Calculated properties

Zn substituting for Sn in MgCu4Sn (F-43m) (1 in 4) was studied in LDA, where its density of states within about 0.4 eV of the Fermi level equals 0.326 states/eV per atom.

triclinic Cs₂Fe₂TeI₇ (No. 1) (middle dopant pair) was studied in GGA-PBEsol (remark: not the ground state), where its lattice constant a equals 7.173 Å, its lattice constant b equals 8.133 Å, its lattice constant c equals 18.17 Å and its shortest distance between the two Te atoms equals 2.773 Å.